Simulation summary

We ran r²SCAN on ZnWSe4 (Pnc2) and found that its average volume per atom is 21.7 Å³ per atom.
We ran r²SCAN on Co4In3Sn4Pb (Amm2) and found that its mass per unit volume is 9.456 g/cm3, its ⟨dNN⟩ is 2.676 Å, its a is 5.503 Å, its lattice constant b is 9.010 Å, its c-axis lattice parameter is 8.940 Å and its average distance from In to its 4 nearest neighbors is 2.712 Å.
We ran LDA on AsSb2P3 (Cm) (remark: doubtful: it includes the strain energy of another functional's geometry) and found that its AsP5–AsSb5 mixing energy (Cm endmembers as reference) is 52.46 meV/atom.
We ran r²SCAN on Sr on the Na site (SrNa) in NaH3PNO3 (P63) (1 out of 6) (remark: doubtful) and found that its substitution energy E_sub is 1.14 eV.
We ran GGA-PBEsol on Pb on the Ge site (PbGe) (4-fold site) in BaIrGe3 (I4mm) (1 out of 15) and found that its N(E) within ~0.4 eV of EF is 0.399 states/eV per atom.
When the neutral Sn vacancy (VSn) in Ca5Au2Sn (Fmmm) (32-atom supercell, referenced to the pure elements) is calculated with r²SCAN, the defect formation enthalpy ΔHf is 2.44 eV.
When Pb substituting for Ga in Fr2AgGaF6 (Fm-3m) (1 in 4) is calculated with EV93 (remark: doubtful: the moment doesn't fit the electron count, so bands are partly filled on this k-mesh), the net magnetic moment of the simulation cell (spin only) is 0.743 μ_B and the largest atomic spin magnetic moment is 0.111 μ_B.
When S on the O site (SO) (3-fold site) in Zn2SnO4 (Cmmm) (1 out of 16) is calculated with CAM-B3LYP, the theoretical largest eigenvalue gap in the neighborhood of the Fermi level is 4.762 eV and the theoretical energy gap between occupied and unoccupied states is 4.762 eV.
When a (100)-oriented film of TiFePt2 (t_film ≈ 8 Å, surface ∥ parent {110}_tet, Ru replacing the outermost Fe) is calculated with r²SCAN (remark: doubtful), the net spin moment is 0.40 μB per atom.
We ran GGA-PBEsol on Pt4Se3SO16 (Imm2) and found that its average volume per atom is 11.7 Å³ per atom.
We ran HSE on Cu substituting for Zn (site 2 of 2) in BeHgZn2S4 (R3m) (1 in 8) and found that its theoretical largest eigenvalue gap in the neighborhood of the Fermi level is 1.833 eV and its theoretical energy gap between occupied and unoccupied states is 0.000 eV.
We ran r²SCAN on the neutral Hf vacancy (VHf) in ScHfCo2 (P4/mmm) (32-atom supercell) and found that its average outward displacement of the defect's nearest neighbors is 0.089 Å and its maximum displacement of a host atom from its unrelaxed position is 0.154 Å.
When HfTeH2(11-20) surface (R3m) (slab thickness = 5.3 Å) is calculated with r²SCAN, the EA is 4.05 eV.
When KBiSSe(11-20) surface (R3m) (slab thickness = 10.4 Å) is calculated with PET-OMAD-S+D3(BJ) (machine-learned potential), the γ_surf is 0.74 J m-2.
We ran GGA-PBEsol on Y substituting for Zr in ZrNiGa (P-62m) (1 in 9) and found that its N(E) within ~0.4 eV of EF is 0.488 states/eV per atom.
When BaCaFeN2 (C2/m) is calculated with PET-OMat-S (machine-learned potential) (remark: not the ground state), the ΔEf is -0.64 eV atom⁻¹.